Computed values

monoclinic ordered GeSe0.2S0.8 in P21/c was studied in r2SCAN+rVV10, where its magnetic moment equals 0.0 μB/atom.
Within r2SCAN+rVV10, beta-tin Ge in I41/amd is found to have a magnetic moment of 0.0 μB/atom.
Within r2SCAN+U, triclinic Mg3Mn5O16B4 in P1 (remark: the magnetic order is undecided) is found to have a magnetic moment of 0.2 μB/atom.
Within r2SCAN+rVV10, hexagonal cadmium hydroxychloride (Cd(OH)Cl) in P63mc is found to have a magnetic moment of 0.0 μB/atom.
Th2Pd2Bi in P4/mbm was studied in r2SCAN, where its magnetic moment equals 0.0 μB/atom.
alpha-cadmium chromate was studied in r2SCAN, where its magnetic moment equals 0.0 μB/atom.
Within PBEsol, monoclinic Hf4CO in P21/c is found to have a magnetic moment of 0.0 μB/atom.
orthorhombic Cd2MgS3 in Cmc21 was studied in r2SCAN, where its magnetic moment equals 0.0 μB/atom.
tetragonal SnCaLi2O4 in I-42m was studied in r2SCAN, where its magnetic moment equals 0.0 μB/atom.
Within r2SCAN, orthorhombic GaNbGe in Cmcm is found to have a magnetic moment of 0.0 μB/atom.
CaAs2P in C2/m was studied in r2SCAN, where its magnetic moment equals 0.0 μB/atom.
Within HSE06, GaAlP2 in P-4m2 is found to have a magnetic moment of 0.0 μB/atom.
orthorhombic IrPtO4 in Cmmm was studied in r2SCAN (remark: the magnetic order is undecided), where its magnetic moment equals 0.0 μB/atom.
orthorhombic Tm2BaO4 in Pnma was studied in r2SCAN (remark: 4f moments left out), where its magnetic moment equals 0.0 μB/atom.
Within r2SCAN+U+rVV10, monoclinic WZr2O6 in C2/m is found to have a magnetic moment of 0.0 μB/atom.
Within r2SCAN+U, tetragonal MnBa3O5 in I4/mcm is found to have a magnetic moment of 0.0 μB/atom.